{"compound": "CdSnS2", "space_group": "P6_3mc", "method": "PBE0", "computed smallest direct gap [eV]": 2.716}
{"compound": "MnIr2", "space_group": "Cmmm", "system": "uniaxial strain ∥ [010]: +3.6%", "method": "SevenNet-l3i5 (machine-learned potential)", "lowest optical phonon at the zone centre (negative if imaginary) [cm⁻¹]": 70.46}